First-principles data

r2SCAN with HSE06 band edges gives a gallium-on-copper antisite (Ga<sub>Cu</sub>) in CuGa<sub>2</sub>AsS<sub>2</sub> (I-4m2) (in the growth that favours it most) a formation energy with the Fermi level at midgap of 0.68 eV.
HSE06 gives the (001) facet of AgCr<sub>5</sub>S<sub>8</sub> (P2<sub>1</sub>/m) (Ag termination above 2 S, from the bulk band edges) an ionization potential (IP) of 5.01 eV.
r2SCAN with HSE06 band edges predicts that silicon replacing aluminum (Si<sub>Al</sub>) in Sr<sub>6</sub>YAl(BO<sub>3</sub>)<sub>6</sub> (R-3) (in the growth that favours it most) has a formation energy with the Fermi level at midgap of 0.40 eV.
r²SCAN gives the (110) facet of NH<sub>4</sub>LiSO<sub>4</sub> (Pna2<sub>1</sub>) (O termination above 2 H, from the bulk band edges) an EA of 0.85 eV.
r2SCAN+rVV10 with HSE06 band edges predicts that nitrogen replacing tellurium (N<sub>Te</sub>) in Sr<sub>3</sub>TeS<sub>2</sub> (Immm) (in the growth that favours it most) has a formation energy with the Fermi level at midgap of 1.56 eV.
r²SCAN gives a neutral K vacancy in K2CrO4 (Pnma) (site 4c at 0.34 0.25 0.92, K-rich) an unrelaxed defect formation energy of 5.76 eV and a total moment difference (final − initial) of 0.9 μ_B.
HSE06 predicts that lanthanum replacing aluminum next to an aluminum vacancy (La<sub>Al</sub>–V<sub>Al</sub>) in sapphire (Al<sub>2</sub>O<sub>3</sub>) (remark: La_Al–v_Al can rearrange into a lower defect) has a net spin magnetic moment m<sub>s</sub> at defect charge -1 of 0 μ_B.
r²SCAN gives the (100) facet of ZrCoP (Pnma) (Zr termination above Co) a WF of 3.09 eV.